We ran HSE06 on Y substituting for Al next to a N monovacancy in wurtzite AlN (charge +2, spin 1/2, about Cs symmetry, nucleus: N with 4 Al at 1.85 to 1.94 Å, 1.85 Å from the atom with the most spin, mean of 2 alike) and found that its p-orbital spin population in the atom's PAW sphere is 0.011 electrons. We ran transition-state theory with Eckart tunneling on ωB97M-V//ωB97X-D3(BJ) on the gas-phase protolysis Ti(CH3O)Cl3 + CH3OH → Ti(CH3O)2Cl2 + HCl (remark: this method missed its lab check on rates) and found that its log₁₀ reaction probability per collision (100 °C, high-pressure limit) is -7.7, its log₁₀ reaction probability per collision (200 °C, high-pressure limit) is -7.1, its log₁₀ reaction probability per collision (300 °C, high-pressure limit) is -6.8 and its log₁₀ reaction probability per collision (400 °C, high-pressure limit) is -6.5. We ran r2SCAN-D4/SMD//B3LYP-D4 on the aqueous cleavage of the Ge-O bond of Ge(OH)-OGeOH (a cluster model of GeO) by H2O2 (keeping its O-O bond) (3 further explicit waters, etchant at 1 mol/L, associative path) (remark: this method missed its lab check) and found that its Gibbs free energy barrier at 25 °C (largest rise from the reactants or any preceding minimum, including off-path minima) is 37.0 kJ mol⁻¹ and its log10 of the Eyring rate constant per bond (s⁻¹) at 25 °C and 1 M etchant is 6.3. When the second transition state in the aqueous oxidation of the Si-H bond of Si(OH)3-H by H2O2 with F⁻ (3 further explicit waters, etchant at 1 mol/L, its parts already together, multistep oxidation; at this point: H-O forms, Si-H breaks, O-O breaks and H transfer) is calculated with ωB97M-V/SMD//B3LYP-D4 (remark: probably too high, as this functional overestimates saddles with a long O-O bond), the Wiberg bond index of the Si–H bond to the leaving group is 0.51, the central Si atomic charge (IAO) is 1.72 e and the leaving H atom charge (IAO) is -0.20 e. We ran TASK on r2SCAN+rVV10 geometries on HfS₂ in space group P-3m1 doped to 1.7×10²¹ cm⁻³ with Br on the S sublattice (5.56% of sites) (bulk layered material, ordered neutral dopants, lattice constants fixed at pristine r2SCAN+rVV10 values, SOC neglected) (remark: the same calculation in HSE06 missed its lab check) and found that its calculated change in the gap between the host-like VBM and CBM on doping is 0.080 eV. When a heterobilayer of SnSSe atop PtSe₂ obtained from AbC CbA stacking by shifting the upper layer 7/12 of the cell's long diagonal, S-Sn-Se from the bottom (ABC notation read from the bottom, anion planes capitalized, common strained lattice, AbC AcB reached at 1/3) is calculated with r2SCAN+rVV10 (remark: not checked against measurements), the total energy relative to the AbC AcB stacking is 0.52 meV per unit cell, the van der Waals gap (distance between facing atomic planes) is 3.108 Å and the potential step ΔV (upper minus lower vacuum) is 275.2 mV. When an O atom (bonded to 2 Ga and 2 Zn; 3.19 Å from the defect) at an O vacancy holding two H (charge 0; as two H on metals; the missing O was bonded to 2 In, 1 Ga and 1 Zn; nearest metals In at 2.0 Å, In at 2.2 Å, Ga at 2.3 Å, Zn at 2.8 Å and Ga at 3.3 Å) in amorphous indium gallium zinc oxide with an atomic ratio of In:Ga:Zn = 3:1:2 is calculated with HSE06 on r2SCAN geometries (remark: such values missed their lab check; a learned potential made the glass; includes a lasting rearrangement of the glass), the ¹⁷O quadrupole coupling C_Q (eQV_zz/h) is -4.10 MHz. We ran r2SCAN+rVV10 on single Sc atom on S-deficient freestanding monolayer 1T-TiS₂, with a closest pair of S atoms removed from the top and bottom surfaces (relaxed adsorbed position, 46 atoms per periodic cell of the sheet) and found that its E_vac − EF on the atom's side is 4.86 eV. We ran HSE06+D3(BJ)//r2SCAN+rVV10 on one adsorbed zinc atom on a dimerized Si(100)-(2×1) surface whose dimer atoms each carry a single hydrogen atom (remark: the same calculation in r2SCAN+rVV10 missed its lab check on metal adatoms; D3's coefficients switch near this geometry) and found that its adatom adsorption energy, E_ads = E(slab+atom) − E(slab) − E(atom) is -0.461 eV. When a bilayer of α-In2Se3-type Al2Se3 (fourfold side down) in AbBcA BaAcB stacking (sites lettered from the bottom, anions in capitals) is calculated with LDA (remark: not checked against measurements; rough, as the gap is nearly or fully closed), the valence band maximum with respect to the top-surface vacuum level is -6.629 eV and the conduction-band minimum (CBM) measured from the upper-surface vacuum level is -6.578 eV. We ran optB88-vdW//rev-vdW-DF2 on AlCp adsorbed on Al-terminated D023-ZrAl3(110) (remark: the same calculation in rev-vdW-DF2 missed its lab check on binding energies) and found that its ΔG of adsorption at 200 °C and a pressure of 10 Pa, harmonic adsorbate model is -0.48 eV, its ΔG of adsorption at 300 °C and a pressure of 10 Pa, harmonic adsorbate model is -0.24 eV and its ΔG of adsorption at 400 °C and a pressure of 10 Pa, harmonic adsorbate model is -0.01 eV. We ran r2SCAN on an O atom (bonded to 3 Ga; 2.89 Å from the defect) (the higher in coupling of 2 such) at interstitial H (charge -1; as a hydroxyl; nearest metals Ga at 2.3 Å, Zn at 2.4 Å, Ga at 2.6 Å, Ga at 3.1 Å and Zn at 3.2 Å) in amorphous Ga-Zn oxide (Ga:Zn = 5:1) (remark: such values missed their lab check; a learned potential made the glass; metals trap two of the electrons) and found that its ¹⁷O quadrupole coupling C_Q (eQV_zz/h) is 5.65 MHz and its ηQ is 0.62. We ran DD-PBE0 on HSE06 geometries on Ta substituting for Hf next to interstitial H in ferroelectric orthorhombic HfO₂ (charge -3, spin 1/2, about C1 symmetry, nucleus: O with 3 Hf at 2.10 to 2.24 Å and 1 Ta at 2.33 Å, 2.33 Å from the atom with the most spin) (remark: the electron may be partly the host's own) and found that its a_iso(¹⁷O) is -9.47 MHz, its ¹⁷O dipolar hyperfine coupling T (A∥ = a_iso + 2T) is -3.28 MHz and its integrated spin magnetization in the atom's Voronoi volume is 0.038 electrons. When a bilayer of GaSe-type In2SeTe (Se-In-In-Te from the bottom) in AbbA CaaC stacking (registry given bottom first, anions in caps) is calculated with r2SCAN+rVV10 (remark: not checked against measurements), the stacking energy relative to AbbA BccB is 3.21 meV per unit cell, the potential step ΔV (upper minus lower vacuum) is 513.5 mV and the interlayer charge transfer (electrons moved from the lower to the upper layer) is 1.65 ×10¹² cm⁻². When the reaction Al(C2H5)(EtCp)* → Al(EtCp)* + C2H5* on Al-terminated NiAl(100) is calculated with rev-vdW-DF2 (remark: this method missed its lab check; an adsorbate's ring lies on the surface, and has nearly left its metal; the saddle is mainly another motion than the bond's breaking), the intrinsic activation energy of the surface step, from the adsorbed reactant is 0.56 eV. When gaseous Mn(CF3)(CO)3 (name: tricarbonyl(trifluoromethyl)manganese) is calculated with ωB97M-V//ωB97X-D3(BJ) (remark: not checked against measurements), the adiabatic electron affinity (EA_a) is 1.98 eV. When a surface O atom (bonded to H and 2 Zr; donating an H bond to S; 0.1 Å above the adsorbate-free surface's top heavy atom) beside reacted BuSH (split into C4H9S (on Zr) and H (on O)) on clean monoclinic ZrO₂(1̄11) slab (adsorbed at an areal density of 0.75/nm²) is calculated with HSE06 ΔSCF on r2SCAN+rVV10 geometries (remark: its lab check passed, but had no case like this; other products may be lower), the binding energy Eb of the oxygen 1s level with respect to the vacuum level of the surface without adsorbates (calibrated to one measured line) is 536.45 eV and the O 1s chemical shift referenced to the substrate's own O 1s line is 1.27 eV. We ran r2SCAN+rVV10 on O adsorbed on clean Ir(100), coverage 3.4 nm⁻² (1.18 nm² surface cell) (remark: this method missed its lab check on level shifts) and found that its φ is 6.02 eV and its work function change relative to the unmodified surface is 0.29 eV. We ran r2SCAN on a Zn atom (with a share of the trapped electrons; neighbours O at 1.90, 2.07 and 2.13 Å; nearest metal In at 2.56 Å; 3.78 Å from the defect) at interstitial H (charge -1; as a hydroxyl; nearest metals Zn at 2.5 Å, Zn at 2.7 Å, In at 2.7 Å, In at 3.0 Å and In at 3.0 Å) in amorphous InZnO_x (In/Zn = 2/1) (remark: such values missed their lab check; a learned potential made the glass; the structure isn't a minimum in HSE06; it may ionize in a larger cell; metals trap two of the electrons, and in HSE06 such forms are almost never as stable as charge +1; includes a lasting rearrangement of the glass; the sign means little, as η is near 1) and found that its ⁶⁷Zn quadrupole coupling C_Q (eQV_zz/h) is -19.5 MHz and its ηQ is 0.98. When aqueous-phase rupture of the Sn–O linkage by H₃PO₄ in a tin-oxo photoresist modeled as the cluster Sn(OH)₃-OSn(OH)₂CH₃ (1 M etchant, 3 extra explicit solvent waters, competing path to the lowest found, bond from metal to incoming group forms first) is calculated with PBE0-D3(BJ)/SMD//B3LYP-D4 (remark: this method missed its lab check; rough, as a constrained structure stands in for a saddle; the metal has fewer neighbors than in many solids, so may react far more easily than its film; the metal may hold too few waters; ωB97M-V's barriers on metals are below measured ones; forms with a further bridge, which can be much lower, were left out), the ΔG‡(25 °C, largest rise from reactants or any earlier minimum) is 39.2 kJ mol⁻¹. When an In atom (bonded to 6 O; 2.92 Å from the defect) at interstitial H (charge +1; as a hydroxyl; nearest metals Ga at 2.4 Å, Ga at 2.7 Å, In at 2.8 Å, In at 2.8 Å and In at 2.8 Å) in amorphous In-Ga oxide (In:Ga = 1:1) is calculated with r2SCAN (remark: such values missed their lab check, which had only other elements; a learned potential made the glass), the nuclear quadrupole interaction constant C_Q(¹¹⁵In) is 255 MHz and the ηQ is 0.76. When the reaction Mo(PhEt)2* + O* → Mo(cyclo[C(CHCH3)CHCHCHCHCH])(PhEt)* + OH* on Mo(321) precovered with 7.8 O per nm² (1.67 nm² cell, PhEt: ethylbenzene) is calculated with RPBE//rev-vdW-DF2 (remark: the barrier may be far too high, as the path may not begin at the reactant's lowest pose; the clean surface was searched harder than the layer; only an estimate, as no saddle converged; it binds differently on the clean surface; the clean surface's cell may differ in width), the transition-state energy relative to that on the clean surface, both referenced to the gas phase is 4.30 eV. When the gas-phase reaction of (η5-C5H5)Ni(NO) with CH₃OH to form Ni(CH₃O)(NO) and C5H6 is calculated with ωB97X-D3(BJ), the length of the hydrogen–oxygen bond that reacts in the second reactant is 0.96 Å and the Mayer bond order of the reacting H-O bond in the second reactant is 0.98. We ran PBEsol on HSE06 geometries on Cr substituting for Sn in rutile SnO₂ [P4₂/mnm] (charge -1, spin 3/2, about D2h symmetry, nucleus: Sn with 6 O at 2.04 to 2.09 Å, 3.15 Å from the atom with the most spin, mean of 2 alike) (remark: not a gapped ground state in this method; the isotropic part lacks core polarization) and found that its a_iso(¹¹⁹Sn) is -250 MHz and its A_dip(¹¹⁹Sn) (A∥ = A_iso + 2A_dip) is -2.18 MHz.